Calculated properties

Formula, Symmetry, Case, Method, Work function [eV], expt.
Sr, Im-3m, "(001) surface, 16.3 Å film", r2SCAN+rVV10, 2.6, Sr (Fm-3m): work function 2.76 eV
Ag1 Pb1, "Pm-3m, cubic", "(110) surface, 7.8 Å slab", DFT (PBE), 4.1, -
Co2 Ni1 Si6, "I4/mmm, tetragonal", "(100) surface, 7.6 Å slab", DFT (PBE), 5.0, -
WN, P63mc, "(10-10) surface, 7.5 Å film", WC, 4.5, WN (phase not stated): work function 5 eV (capacitor top electrode material)